First-principles data

DFT (r2SCAN) predicts that YCuSTe (P21/c) (+0.75% shear strain between [010] and [100]) has a theoretical VBM–CBM gap of 0.71 eV. hybrid DFT (HSE06) gives V2Cr4C3N3 (P3m1) a theoretical VBM–CBM gap of 0.00 eV. In the lab, unstrained As2SSe2 (amorphous) shows an optical gap of 1.62 eV (298 K, glass; edge at 15% transmission, 0.178 cm thick (absorption about 8 cm-1), optical transmission). r2SCAN+D3(BJ) gives As2SSe2 (R-3m) (uniaxial strain ε = -1.2% along [11-20]) a theoretical VBM–CBM gap of 0.63 eV. BLYP predicts that Cu3AgCd2Si2S8 (C2) has a theoretical VBM–CBM gap of 0.77 eV.